DFT results

Within r2SCAN, orthorhombic Pb$_3$ZrTi$_2$O$_9$ (No. 25) (remark: signs depend on the cell's orientation) is found to have a piezoelectric stress coefficient (e15) of -6.58 C/m², a piezoelectric stress coefficient (e24) of -4.80 C/m², a piezoelectric stress coefficient (e31) of -1.03 C/m², a piezoelectric stress coefficient (e32) of -1.12 C/m² and a piezoelectric stress coefficient (e33) of -3.00 C/m².